With PBE, we obtain for monoclinic Sc2GaAl2N5 (C2/m) a theoretical density of 4.720 g/cm3, an average nearest-neighbor distance ⟨dNN⟩ of 2.077 Å, a cell parameter a of 10.15 Å, a unit-cell edge length b of 3.059 Å, a c lattice constant of 7.429 Å and a β (conventional cell) of 120.0 degrees.
Calculations on tetragonal Pb2SiN4 (I-42d) with PBEsol yield a theoretical density of 8.523 g/cm3, an average nearest-neighbor distance ⟨dNN⟩ of 1.881 Å, a cell parameter a of 7.451 Å, a c lattice constant of 6.998 Å and an average distance from the Pb site to its 4 nearest neighbors of 2.194 Å.
With PBE, we obtain for trigonal CsAu3O2 (P-3m1) a theoretical density of 7.231 g/cm3, an average nearest-neighbor distance ⟨dNN⟩ of 2.355 Å, a cell parameter a of 6.177 Å, a c lattice constant of 5.253 Å and an average distance from the Au site to its 2 nearest neighbors of 2.042 Å.
Calculations on MoWSe4 (P-6m2) with PBE+D3(BJ) yield a theoretical density of 8.352 g/cm3, an average nearest-neighbor distance ⟨dNN⟩ of 2.530 Å, a cell parameter a of 3.276 Å, a c lattice constant of 12.74 Å and an average distance from the Mo site to its 6 nearest neighbors of 2.526 Å.
With PBEsol, we obtain for cubic tetranickel nitride (Pm-3m) (biaxially strained by +0.5% in the (110) plane) a theoretical density of 8.273 g/cm3, an average nearest-neighbor distance ⟨dNN⟩ of 1.989 Å, a distance from nickel to the closest atom in its first coordination shell of 1.838 Å, a d_max from Ni to its first coordination shell of 2.613 Å and an εzz (z normal to the (110) plane) of -0.572 %.
Calculations on rhombohedral Ta3C2 (R3m) with PBE yield a theoretical density of 14.55 g/cm3, an average nearest-neighbor distance ⟨dNN⟩ of 2.181 Å, a cell parameter a of 3.140 Å, a c lattice constant of 22.73 Å and a mean radius of the first coordination shell around the tantalum site of 2.215 Å.
Calculations on orthorhombic Li2SrCdSb2 (Pmc21) with PBEsol yield a theoretical density of 5.010 g/cm3, an average nearest-neighbor distance ⟨dNN⟩ of 2.901 Å, a cell parameter a of 4.604 Å, a unit-cell edge length b of 8.321 Å, a c lattice constant of 7.917 Å and a mean radius of the first coordination shell around the lithium site of 3.396 Å.
With r2SCAN, we obtain for tetragonal lead zirconate titanate 50/50 (P4/mmm) a theoretical density of 8.110 g/cm3, an average nearest-neighbor distance ⟨dNN⟩ of 2.159 Å, a cell parameter a of 5.710 Å, a c lattice constant of 4.079 Å and an average distance from the Pb site to its 12 nearest neighbors of 2.865 Å.